Simulation summary

* MgO$_8$V$_4$ (Pm), neutral oxygen vacancy (site 5 of 8), supercell of 26 atoms: r2SCAN+D3(BJ)-ATM DOS within ~0.4 eV of E$_F$ 0.349 states/eV per atom, total spin magnetic moment of the cell 12 μ_B, largest single-site spin moment (m$_{max}$) 1.515 μ_B
* Ni9AlGe2 (P4/mmm): PBEsol DOS within ~0.4 eV of E$_F$ 0.862 states/eV per atom, spin polarisation in the vicinity of the Fermi level -8.37 %, largest single-site spin moment (m$_{max}$) 0.121 μ_B
* TaNiGe (Pnma): N12 DOS within ~0.4 eV of E$_F$ 0.560 states/eV per atom
* AlCuPdRh (F-43m): N12 DOS within ~0.4 eV of E$_F$ 0.335 states/eV per atom
* MoSi2-type AlAu$_2$, molybdenum-on-aluminum substitution, site fraction 1/9: PBEsol DOS within ~0.4 eV of E$_F$ 0.267 states/eV per atom, spin polarisation in the vicinity of the Fermi level 0.37 %, largest single-site spin moment (m$_{max}$) 0.754 μ_B
* ordered CaPtIn$_{1.5}$Ga$_{0.5}$ (Cm), tantalum-on-calcium substitution (next to 3 Ga, 7 In and 3 Pt), site fraction 1/8: WC DOS within ~0.4 eV of E$_F$ 0.429 states/eV per atom
* alpha-P$_2$W, tin-on-tungsten substitution, site fraction 1/12: HSE06 DOS within ~0.4 eV of E$_F$ 0.261 states/eV per atom
* Co$_5$Fe$_7$Ni$_2$ (P4/mmm), platinum-on-iron substitution (site 4 of 4), doped with 14.3% platinum: r2SCAN+rVV10 DOS within ~0.4 eV of E$_F$ 0.479 states/eV per atom, spin polarisation in the vicinity of the Fermi level -41.87 %, total spin magnetic moment of the cell 28.75 μ_B, largest single-site spin moment (m$_{max}$) 3.106 μ_B
* Pd2CuSn (P4/mmm): rev-vdW-DF2 DOS within ~0.4 eV of E$_F$ 0.482 states/eV per atom
* NbTa$_{11}$ (Cmmm), lead-on-tantalum substitution (site 2 of 5), doped with 3.03% lead: PBEsol DOS within ~0.4 eV of E$_F$ 1.151 states/eV per atom
* ZnSn2 (Fm-3m), Li substituting for Zn, 1 in 8: PBEsol (remark: doubtful) DOS within ~0.4 eV of E$_F$ 0.329 states/eV per atom
* CuNiRu$_2$ (P4/mmm): MS-B86bl DOS within ~0.4 eV of E$_F$ 1.147 states/eV per atom
* La2PdSi3 (P6/mmm): HSEsol DOS within ~0.4 eV of E$_F$ 0.350 states/eV per atom
* AgCd$_2$GaO$_4$ (I-42m), nitrogen-on-oxygen substitution, site fraction 1/16: r²SCAN DOS within ~0.4 eV of E$_F$ 0.281 states/eV per atom
* B$_2$CuRh$_5$Sc$_2$ (P4/mbm), carbon-on-boron substitution, site fraction 1/8: HSEsol DOS within ~0.4 eV of E$_F$ 0.318 states/eV per atom
* CSi$_3$Sn (Imm2), germanium-on-carbon substitution (next to 4 Sn), site fraction 1/10: HISS DOS within ~0.4 eV of E$_F$ 0.021 states/eV per atom
* Ru$_4$Sn$_4$Sr$_3$ (I-43m): r2SCAN+rVV10 DOS within ~0.4 eV of E$_F$ 0.647 states/eV per atom
* Co2Ni3Ru3Ge2Si6 (P1): HSE06 DOS within ~0.4 eV of E$_F$ 0.165 states/eV per atom
* Ta2NbN3 (P63/mmc), neutral Nb vacancy, 48-atom cell: PBEsol DOS within ~0.4 eV of E$_F$ 0.302 states/eV per atom
* HfNbCuSi2 (C2/m): PBEsol DOS within ~0.4 eV of E$_F$ 0.287 states/eV per atom
* Ca2FeIr4Ge3 (P-4m2): optPBE-vdW (remark: not the ground state) DOS within ~0.4 eV of E$_F$ 0.559 states/eV per atom, spin polarisation in the vicinity of the Fermi level -22.08 %, largest single-site spin moment (m$_{max}$) 2.479 μ_B
* GaMgO$_4$V (Imma): PBEsol DOS within ~0.4 eV of E$_F$ 0.367 states/eV per atom, spin polarisation in the vicinity of the Fermi level 90.88 %, largest single-site spin moment (m$_{max}$) 1.548 μ_B
* Cd$_3$InIr$_2$Sr$_4$ (Cm): optB88-vdW DOS within ~0.4 eV of E$_F$ 0.580 states/eV per atom
* Ca$_2$CuP$_2$Pd (P-6m2), silver-on-palladium substitution, site fraction 1/4: PBEsol (remark: doubtful) DOS within ~0.4 eV of E$_F$ 0.206 states/eV per atom